ErPdCu4 (F-43m), Ni substituting for Pd, 1 in 4 / DFT (PBEsol) / DOS near EF (about ±0.4 eV): 1.133 states/eV per atom / spin polarisation of the electronic states near the Fermi level: -57.45 % / total spin moment ms of the cell: 10.65 μ_B / maximum spin magnetic moment on a single atom: 2.637 μ_B
Al₂Mo₃W₂ (R-3m, no. 166) / DFT-LDA / DOS near EF (about ±0.4 eV): 0.826 states/eV per atom
NiSi (nickel monosilicide) (Pmmn, no. 59) / WC / DOS near EF (about ±0.4 eV): 0.278 states/eV per atom
HfCuAl2 (P4/mmm) / rMS-RPBEl / DOS near EF (about ±0.4 eV): 0.369 states/eV per atom